antiperovskite Mn3NSn in Pm-3m | DFT-r2SCAN | length of lattice vector a: 4.101 Å | calculated density: 7.165 g/cc | mean nearest-neighbour distance: 2.220 Å | average distance between Mn and its 2 nearest neighbours: 2.050 Å; vs expt.: a = 4.06 Å (cubic, 298 K)
AgF6Pb in P-1 | DFT-PBEsol (remark: doubtful) | length of lattice vector a: 5.538 Å | b-axis length: 5.629 Å
CGeSi6 in P3m1, (0001) plane strained biaxially by +1.5% | DFT-r2SCAN | length of lattice vector a: 3.729 Å | unit cell dimension c: 12.25 Å | calculated density: 2.850 g/cc | mean nearest-neighbour distance: 2.233 Å | shortest Si–neighbor distance in the first coordination shell: 2.220 Å | longest Si bond length in the first coordination shell: 2.364 Å
CoTe5 in P2/m, at 1 gigapascals | DFT-PBEsol | length of lattice vector a: 3.851 Å | b-axis length: 5.856 Å | unit cell dimension c: 7.343 Å | calculated density: 7.205 g/cc | mean nearest-neighbour distance: 2.746 Å | shortest Te–neighbor distance in the first coordination shell: 2.517 Å